{"compound": "InGaZnO4 (amorphous)", "system": "O atom (bonded to 2 In and 1 Ga; 3.93 Å from the defect) at interstitial H (charge +1; as a hydroxyl; nearest metals Zn at 2.3 Å, Zn at 2.3 Å, Zn at 2.5 Å, In at 2.6 Å and Ga at 2.9 Å)", "method": "r2SCAN", "remark": "such values missed their lab check; a learned potential made the glass", "¹⁷O C_Q [MHz]": 3.62, "EFG asymmetry parameter η": 0.67}
{"compound": "amorphous In-Ga-Zn oxide (In:Ga:Zn = 4:2:3)", "system": "O atom (bonded to 2 In and 2 Zn; 2.70 Å from the defect) at interstitial H (charge -1; as H on metal; nearest metals Zn at 1.6 Å, Zn at 2.0 Å, Ga at 2.5 Å, In at 3.2 Å and In at 3.2 Å)", "method": "LAK on r2SCAN geometries", "remark": "such values missed their lab check; a learned potential made the glass; usually not the lowest form at this charge", "¹⁷O C_Q [MHz]": 2.49}
{"compound": "amorphous In-Ga-Zn-O (In:Ga:Zn = 2:2:1)", "system": "O atom (bonded to 2 In and 1 Ga at 1.97 to 2.21 Å), defect-free, melt-quenched sample 5", "method": "r2SCAN", "remark": "such values missed their lab check; a learned potential made the glass", "¹⁷O C_Q [MHz]": 1.36, "EFG asymmetry parameter η": 0.60}
{"compound": "amorphous In-Ga-Zn-O (In:Ga:Zn = 2:1:3)", "system": "O atom (bonded to 1 In and 3 Zn; 2.98 Å from the defect) at interstitial H (charge -1; as a hydroxyl; nearest metals Zn at 2.4 Å, Zn at 2.6 Å, In at 2.7 Å, In at 2.7 Å and Zn at 2.8 Å)", "method": "LAK on r2SCAN geometries", "remark": "such values missed their lab check; a learned potential made the glass; it may ionize in a larger cell; metals trap two of the electrons, and in HSE06 such forms are almost never as stable as charge +1; includes a lasting rearrangement of the glass", "¹⁷O C_Q [MHz]": 2.66}
{"compound": "amorphous In-Ga-Zn-O (In:Ga:Zn = 1:3:6)", "system": "O atom (bonded to 1 Ga and 3 Zn; 3.02 Å from the defect) at interstitial H (charge -1; as H on metal; nearest metals Zn at 1.6 Å, Zn at 1.6 Å, In at 2.7 Å, Zn at 3.1 Å and Zn at 3.2 Å)", "method": "LAK on r2SCAN geometries", "remark": "such values missed their lab check; a learned potential made the glass; usually not the lowest form at this charge; includes a lasting rearrangement of the glass", "¹⁷O C_Q [MHz]": 3.07}
{"compound": "amorphous In-Ga-Zn oxide (In:Ga:Zn = 1:1:2)", "system": "O atom (bonded to 2 Ga and 2 Zn at 1.86 to 2.14 Å), defect-free, quenched sample 3", "method": "r2SCAN with semicore states", "remark": "such values missed their lab check; a learned potential made the glass", "¹⁷O C_Q [MHz]": 3.20}
{"compound": "a-InGaO (In:Ga = 1:2)", "system": "O atom (bonded to 2 In and 1 Ga; to 1 In and 2 Ga without the defect; 2.31 Å from the defect) at interstitial H (charge -1; as a hydroxyl; nearest metals Ga at 2.5 Å, In at 2.6 Å, Ga at 2.6 Å, In at 2.8 Å and Ga at 2.9 Å)", "method": "HSE06 on r2SCAN geometries", "remark": "such values missed their lab check; a learned potential made the glass; metals trap two of the electrons, and in HSE06 such forms are almost never as stable as charge +1; includes a lasting rearrangement of the glass", "¹⁷O C_Q [MHz]": 6.80}
{"compound": "a-InGaO (In:Ga = 1:1)", "system": "O atom (bonded to 1 In and 2 Ga; 3.62 Å from the defect) at an O vacancy holding one H (charge -1; as H on metal; the missing O was bonded to 1 In and 2 Ga; nearest metals In at 1.5 Å, Ga at 1.7 Å, Ga at 2.7 Å, Ga at 3.5 Å and In at 3.7 Å)", "method": "r2SCAN", "remark": "such values missed their lab check; a learned potential made the glass; metals trap two of the electrons, and in HSE06 such forms are almost never as stable as charge +1", "¹⁷O C_Q [MHz]": 5.54, "EFG asymmetry parameter η": 0.08}
{"compound": "amorphous In-Ga-Zn-O (In:Ga:Zn = 5:1:3)", "system": "O atom (bonded to 4 In at 2.09 to 2.25 Å), defect-free, melt-quenched sample 1", "method": "r2SCAN with semicore states", "remark": "such values missed their lab check; a learned potential made the glass", "¹⁷O C_Q [MHz]": -1.88}
{"compound": "amorphous In-Ga-Zn oxide (In:Ga:Zn = 1:3:2)", "system": "O atom (bonded to 1 Ga and 3 Zn; 3.24 Å from the defect) at an O vacancy (charge +2; the missing O was bonded to 1 Ga and 2 Zn; nearest metals Zn at 2.4 Å, Zn at 2.6 Å, Ga at 2.8 Å, Ga at 3.4 Å and Ga at 3.4 Å)", "method": "LAK on r2SCAN geometries", "remark": "such values missed their lab check; a learned potential made the glass", "¹⁷O C_Q [MHz]": 1.87}
{"compound": "a-InZnO (In:Zn = 1:1)", "system": "O atom (neighbours Zn at 1.91 Å (which has 4 O), Zn at 2.00 Å (4 O), In at 2.11 Å (6 O); 2.09 Å from the defect) at an O vacancy holding one H (charge +1; as H on metal; the missing O was bonded to 1 In and 3 Zn; nearest metals Zn at 1.7 Å, In at 2.2 Å, Zn at 2.4 Å, Zn at 2.5 Å and In at 3.3 Å)", "method": "LAK on r2SCAN geometries", "remark": "such values missed their lab check; a learned potential made the glass", "¹⁷O C_Q [MHz]": 3.52, "EFG asymmetry parameter η": 0.79}
{"compound": "a-GaZnO (Ga:Zn = 1:5)", "system": "O atom (bonded to 1 Ga and 2 Zn; 2.90 Å from the defect) (the higher in coupling of 2 such) at an O vacancy holding one H (charge -1; as H on metal; the missing O was bonded to 1 Ga and 2 Zn; nearest metals Zn at 1.8 Å, Zn at 2.1 Å, Zn at 2.7 Å, Zn at 2.7 Å and Ga at 2.9 Å)", "method": "r2SCAN", "remark": "such values missed their lab check; a learned potential made the glass; metals trap two of the electrons, and in HSE06 such forms are almost never as stable as charge +1; the sign means little, as η is near 1", "¹⁷O C_Q [MHz]": 4.55, "EFG asymmetry parameter η": 0.95}
{"compound": "amorphous In-Ga-Zn-O (In:Ga:Zn = 10:1:1)", "system": "O atom (bonded to 3 In and 1 Zn; 3.20 Å from the defect) at an O vacancy holding two H (charge +2; as one H on metal and a hydroxyl; the missing O was bonded to 2 In, 1 Ga and 1 Zn; nearest metals In at 2.1 Å, Zn at 2.2 Å, In at 2.2 Å, Ga at 2.4 Å and Ga at 3.7 Å)", "method": "LAK on r2SCAN geometries", "remark": "such values missed their lab check; a learned potential made the glass", "¹⁷O C_Q [MHz]": -1.62}
{"compound": "a-GaZnO (Ga:Zn = 1:2)", "system": "O atom (bonded to 1 Ga and 3 Zn; 2.98 Å from the defect) at an O vacancy holding one H (charge +1; as H on metal; the missing O was bonded to 2 Ga and 1 Zn; nearest metals Ga at 1.7 Å, Zn at 2.9 Å, Ga at 3.0 Å, Zn at 3.4 Å and Zn at 3.4 Å)", "method": "r2SCAN", "remark": "such values missed their lab check; a learned potential made the glass; the sign means little, as η is near 1", "¹⁷O C_Q [MHz]": 3.44, "EFG asymmetry parameter η": 0.98}
{"compound": "amorphous In-Ga-Zn-O (In:Ga:Zn = 3:1:1)", "system": "O atom (bonded to 4 In; 3.75 Å from the defect) at interstitial H (charge +1; as a hydroxyl; nearest metals In at 2.5 Å, Ga at 2.6 Å, In at 2.7 Å, In at 2.7 Å and In at 2.8 Å)", "method": "r2SCAN", "remark": "such values missed their lab check; a learned potential made the glass", "¹⁷O C_Q [MHz]": -1.97, "EFG asymmetry parameter η": 0.66}
{"compound": "a-GaZnO (Ga:Zn = 5:1)", "system": "O atom (bonded to 3 Ga; 3.92 Å from the defect) at an O vacancy holding one H (charge -1; as H on metal; the missing O was bonded to 3 Ga; nearest metals Ga at 1.5 Å, Ga at 1.7 Å, Ga at 1.9 Å, Ga at 3.3 Å and Ga at 3.5 Å)", "method": "HSE06 on r2SCAN geometries", "remark": "such values missed their lab check; a learned potential made the glass; metals trap two of the electrons, and in HSE06 such forms are almost never as stable as charge +1", "¹⁷O C_Q [MHz]": 6.54}
{"compound": "amorphous In-Ga-Zn-O (In:Ga:Zn = 2:1:1)", "system": "O atom (bonded to 1 In, 1 Ga and 1 Zn; to 2 In and 1 Ga without the defect; 3.81 Å from the defect) at an O vacancy holding one H (charge -1; as H on metal; the missing O was bonded to 3 In and 1 Zn; nearest metals Zn at 1.8 Å, In at 2.2 Å, In at 2.7 Å, In at 2.8 Å and In at 3.4 Å)", "method": "LAK on r2SCAN geometries", "remark": "such values missed their lab check; a learned potential made the glass; it may ionize in a larger cell; metals trap two of the electrons, and in HSE06 such forms are almost never as stable as charge +1; the sign means little, as η is near 1", "¹⁷O C_Q [MHz]": 3.37}
{"compound": "amorphous In2O3", "system": "O atom (bonded to 4 In; 2.59 Å from the defect) at interstitial H (charge -1; as H on metal; nearest metals In at 1.9 Å, In at 2.0 Å, In at 2.9 Å, In at 3.0 Å and In at 3.2 Å)", "method": "r2SCAN", "remark": "such values missed their lab check; a learned potential made the glass; usually not the lowest form at this charge", "¹⁷O C_Q [MHz]": 3.41, "EFG asymmetry parameter η": 0.68}
{"compound": "amorphous In-Ga-Zn-O (In:Ga:Zn = 4:1:1)", "system": "O atom (bonded to 2 In and 2 Ga; 3.42 Å from the defect) at an O vacancy (charge +2; the missing O was bonded to 3 In and 1 Ga; nearest metals Ga at 2.1 Å, In at 2.5 Å, In at 2.5 Å, In at 2.6 Å and Zn at 2.8 Å)", "method": "HSE06 on r2SCAN geometries", "remark": "such values missed their lab check; a learned potential made the glass", "¹⁷O C_Q [MHz]": 3.55}
{"compound": "amorphous In-Zn oxide (In:Zn = 1:3)", "system": "O atom (bonded to 1 In and 3 Zn; to 1 In and 4 Zn without the defect; 3.30 Å from the defect) at an O vacancy holding two H (charge +2; as one H on metal and a hydroxyl; the missing O was bonded to 1 In and 3 Zn; nearest metals Zn at 1.9 Å, Zn at 1.9 Å, In at 2.4 Å, Zn at 2.5 Å and Zn at 3.0 Å)", "method": "LAK on r2SCAN geometries", "remark": "such values missed their lab check; a learned potential made the glass", "¹⁷O C_Q [MHz]": 2.13}
{"compound": "amorphous In-Ga-Zn-O (In:Ga:Zn = 5:1:6)", "system": "O atom (bonded to 2 In and 2 Zn at 2.01 to 2.12 Å), defect-free, melt-quenched sample 4", "method": "r2SCAN", "remark": "such values missed their lab check; a learned potential made the glass; the sign means little, as η is near 1", "¹⁷O C_Q [MHz]": 1.17, "EFG asymmetry parameter η": 0.95}
{"compound": "a-InGaO (In:Ga = 1:5)", "system": "O atom (bonded to 1 In and 2 Ga; 3.22 Å from the defect) at an O vacancy (charge 0; the missing O was bonded to 1 In and 2 Ga; nearest metals In at 1.5 Å, Ga at 1.8 Å, Ga at 2.5 Å, Ga at 3.4 Å and Ga at 3.7 Å)", "method": "HSE06 on r2SCAN geometries", "remark": "such values missed their lab check; a learned potential made the glass", "¹⁷O C_Q [MHz]": 4.91}
{"compound": "amorphous In-Ga-Zn oxide (In:Ga:Zn = 3:1:2)", "system": "O atom (bonded to 2 In, 1 Ga and 1 Zn; to 1 In, 1 Ga and 1 Zn without the defect; 3.13 Å from the defect) at an O vacancy (charge +2; the missing O was bonded to 4 In; nearest metals In at 2.0 Å, In at 2.3 Å, In at 2.4 Å, In at 2.4 Å and Ga at 3.3 Å)", "method": "r2SCAN", "remark": "such values missed their lab check; a learned potential made the glass; includes a lasting rearrangement of the glass; the sign means little, as η is near 1", "¹⁷O C_Q [MHz]": -2.36, "EFG asymmetry parameter η": 0.94}
{"compound": "a-InGaO (In:Ga = 3:1)", "system": "O atom (bonded to 3 In; 3.61 Å from the defect) at interstitial H (charge -1; as H on metal; nearest metals In at 1.8 Å, In at 2.0 Å, Ga at 2.8 Å, In at 3.0 Å and Ga at 3.1 Å)", "method": "LAK on r2SCAN geometries", "remark": "such values missed their lab check; a learned potential made the glass; usually not the lowest form at this charge", "¹⁷O C_Q [MHz]": 5.01}
{"compound": "amorphous In-Ga-Zn-O (In:Ga:Zn = 1:4:1)", "system": "O atom (bonded to 2 In and 1 Ga; 2.91 Å from the defect) at an O vacancy holding one H (charge +1; as H on metal; the missing O was bonded to 1 In and 2 Ga; nearest metals Zn at 2.0 Å, In at 2.3 Å, Ga at 2.7 Å, Ga at 3.1 Å and Ga at 3.4 Å)", "method": "HSE06 on r2SCAN geometries", "remark": "such values missed their lab check; a learned potential made the glass; includes a lasting rearrangement of the glass", "¹⁷O C_Q [MHz]": 5.35}
{"compound": "amorphous In-Ga-Zn oxide (In:Ga:Zn = 1:2:1)", "system": "O atom (bonded to 1 In and 2 Ga at 1.83 to 2.06 Å), defect-free, quenched sample 1", "method": "r2SCAN", "remark": "such values missed their lab check; a learned potential made the glass", "¹⁷O C_Q [MHz]": 5.73, "EFG asymmetry parameter η": 0.57}
{"compound": "a-InZnO (In:Zn = 2:1)", "system": "O atom (bonded to 3 In and 1 Zn; to 4 In without the defect; 2.97 Å from the defect) at interstitial H (charge -1; as H on metal; nearest metals Zn at 1.7 Å, In at 1.8 Å, Zn at 3.0 Å, In at 3.2 Å and In at 3.3 Å)", "method": "HSE06 on r2SCAN geometries", "remark": "such values missed their lab check; a learned potential made the glass; usually not the lowest form at this charge; the sign means little, as η is near 1", "¹⁷O C_Q [MHz]": -1.60}
{"compound": "amorphous In-Ga-Zn oxide (In:Ga:Zn = 2:1:2)", "system": "O atom (neighbours Zn at 2.05 Å (which has 4 O), Zn at 2.06 Å (4 O), In at 2.13 Å (5 O), In at 2.38 Å (5 O); 2.29 Å from the defect) at an O vacancy holding one H (charge +1; as H on metal; the missing O was bonded to 3 In and 1 Ga; nearest metals Ga at 1.8 Å, In at 2.4 Å, In at 2.5 Å, In at 2.5 Å and Ga at 3.6 Å)", "method": "HSE06 on r2SCAN geometries", "remark": "such values missed their lab check; a learned potential made the glass", "¹⁷O C_Q [MHz]": -2.89, "EFG asymmetry parameter η": 0.62}
{"compound": "amorphous In-Zn oxide (In:Zn = 1:2)", "system": "O atom (bonded to 1 In and 3 Zn at 1.93 to 2.22 Å), defect-free, quenched sample 1", "method": "LAK on r2SCAN geometries", "remark": "such values missed their lab check; a learned potential made the glass", "¹⁷O C_Q [MHz]": 1.83}